First-principles data

| Compound | Symmetry | Method | Result |
|---|---|---|---|
| Ba4BiSe2 | I41/amd | r²SCAN+rVV10 | Fermi-level DOS including spin-orbit effects 0.42 per eV per atom |
| Ga2 Pt4 U3 | C2/m | r2SCAN meta-GGA | net magnetization 0.00 μB per atom |
| Cs2SnI5Br | I4mm | r²SCAN+rVV10 | density-of-states mass of conduction electrons 0.23 m0; N_c at room temperature 2.8e+18 cm⁻³; spacing of the two lowest CBs 3.94 eV; hole effective mass m_h* 1.0 m0; hole DOS effective mass 2.0 m0; effective DOS N_v (T = 300 K) 7.3e+19 cm⁻³ |
| Au3 Ba2 Ge4 Sn1 | P-4m2 | r2SCAN meta-GGA | L* (CIELAB colour) 79; a* (CIELAB colour) -1; CIELAB yellow-blue coordinate b* 6; C* value in CIELAB color space 6 |
| Pd7 Y1 | Fm-3m | r2SCAN meta-GGA | mean Bader charge on yttrium atoms 1.73 e; mean Bader charge on palladium atoms -0.25 e |
| Gd5 O12 Ru2 | C2/m | r²SCAN shifted to the HSE06 gap | refractive index at 589 nm for light polarized along c 2.25; refractive index n at 589 nm for polarisation normal to (100) 2.52; refractive index n along [010] at λ = 589 nm 3.28 |
| Zr3Ni2RhZn3 | P-62m | r2SCAN meta-GGA | formation energy from the elements -0.51 eV per atom |
| TaNb2Sn | Ama2 | r2SCAN meta-GGA | mean Bader charge on tantalum atoms 0.23 e; mean Bader charge on niobium atoms 0.36 e; mean Bader charge on tin atoms -0.94 e |